[PBE] CuPt-type GaAs0.5Sb0.5: VRH shear modulus G = 32.56 GPa, Hill Young's modulus E_H = 80.54 GPa, elastic stiffness coefficient c11 = 97.85 GPa, elastic stiffness coefficient c12 = 29.73 GPa, elastic stiffness coefficient c13 = 23.75 GPa, elastic stiffness coefficient c33 = 108.7 GPa
[HSE06] ZnBa2N2 (No. 139): calculated smallest valence-to-conduction band gap at the same k-point = 1.258 eV
[GW (G₀W₀@PBE)] ordered Al0.5In0.5N (No. 156), lattice fixed to that of AlGaN2: calculated smallest valence-to-conduction band gap at the same k-point = 2.708 eV; vs experimental value: Al0.5In0.5N (alloy, wurtzite, P63mc): optical gap 2.56 eV (film, sputtered on sapphire, degenerate n-type 10^20-10^21 cm-3, Burstein-Moss shifted)
[HSE06@PBE] lithium bromide (LiBr), sheet, in-plane ε_xx = ε_yy = +1.6%: calculated smallest valence-to-conduction band gap at the same k-point = 6.455 eV
[PBE] Hf4Co7Ge6 (Im-3m), +1.5% biaxial strain in the (110) plane (remark: doubtful): relative change in the (110) interplanar spacing = -0.904 %
[LDA] ZrSeTe, sheet (remark: doubtful: it includes the strain energy of another functional's geometry): formation energy = -1.03 eV per atom
[MACE-MPA-0 (machine-learned potential)] Sn4S5Se3 (Cm), +0.8% uniaxial strain along [100]: E_strained − E_unstrained = 0.277 meV per atom, σ (uniaxial, tension positive) = 0.441 GPa
[MACE-MPA-0 (machine-learned potential)] CoNi3Si4 (R3): volume per atom = 11.0 A^3/atom
[PET-OMat-S (machine-learned potential)] GeWO5 (Amm2): lowest optical phonon frequency at Γ (imaginary shown as negative) = 83.32 cm⁻¹
[PBE+D3(BJ)] pyrite-type ZnSe2 (Pa-3): volume per atom = 20.4 A^3/atom
[PBE] VTiHf2O8 (No. 111), lattice fixed to that of Hf2ZrTiO8: largest single-site spin moment (m_max) = 0.962 μ_B
[PBE] In3Ga2P3As2 (R3m), at 4 GPa (remark: doubtful: the gap is so narrow that the bands may be crossed or inverted): calculated electronic band gap = 0.13 eV
[r2SCAN] Ga4Ag3 (No. 38): ρ = 8.083 g/cc, average nearest-neighbor distance ⟨d_NN⟩ = 2.738 Å, cell length a = 3.103 Å, b lattice parameter = 4.406 Å, unit cell dimension c = 18.10 Å, average distance from the Ga site to its first coordination shell = 2.945 Å
[LDA] Sn2Au2Ag3Pd (No. 6), +1% biaxial strain parallel to (010): DOS within ~0.2 eV of E_F = 0.299 states/eV per atom
[PBE] zirconium germanate (ZrGeO4) (No. 125): ρ = 5.951 g/cc, average nearest-neighbor distance ⟨d_NN⟩ = 1.877 Å, cell length a = 5.176 Å, unit cell dimension c = 4.746 Å, average distance from the Zr site to its 6 nearest neighbors = 2.225 Å
[revPBE] half-Heusler NiScSb: direction-averaged hole mass m_h (harmonic mean) = 0.356 m_0